Simulation summary

PBEsol gives the (110) surface of In8Se (I4/mmm) (16.0 Å film) a WF of 3.79 eV.
rMS-RPBEl gives the (001) surface of MnFe4 (Fmmm) (9.9 Å film) a density of electronic states g(E) within roughly 0.2 eV on either side of the Fermi level of 0.865 states/eV per atom, a spin polarisation of the electronic states near the Fermi level of 1.32 % and a maximum atom-resolved spin moment of 2.624 μ_B.
PBEsol predicts that the (11-20) surface plane of CsSnSb (P63mc, No. 186) (4.5-Å-thick slab) has a surface energy per unit area of 0.28 J/m2.
PBEsol gives the (100) surface of Y3Pd2 (P4/mbm) (7.7 Å film) a WF of 3.34 eV.